Calculated properties

Crystal, Symmetry, System, Theory, Result
Ba₄Ge₃O₁₀, "I4/mmm, no. 139", -1.5% axial strain in the [110] direction, r²SCAN, E(ε) − E(0) 2.482 meV atom⁻¹; applied uniaxial stress (σ > 0 for tension) -4.076 GPa
Cu2InGaTe4, I-4, +1.5% biaxial strain in the (110) plane, MACE-MPA-0 (machine-learned potential), E(ε) − E(0) 3.552 meV atom⁻¹; average in-plane stress (tensile positive) 1.257 GPa
ZrGeO₄, "Cmmm, no. 65", (001) in-plane biaxial strain of +3%, WC, E(ε) − E(0) 21.48 meV atom⁻¹; average in-plane stress (tensile positive) 10.01 GPa
NiCu₅Pt₂, "I4/mmm, no. 139", (100) in-plane biaxial strain of +1%, EAM (force field), E(ε) − E(0) 2.002 meV atom⁻¹; average in-plane stress (tensile positive) 2.675 GPa